Computed values

SevenNet-0 (machine-learned potential) gives monoclinic Pb2Sn2HgS5 (Cm) (Cm chemical order, 38% hetero-pairs) a configurational energy relative to the ordered Cm structure containing 14% unlike pairs of 2.012 meV/atom.